Simulation summary

Within r²SCAN+rVV10, MgGa2Te4 (#82) is found to have a theoretical density of 5.01 g/cm³, a ΔE vs. competing phases of -5 meV atom⁻¹ and an atomisation energy per atom of 3.13 eV per atom.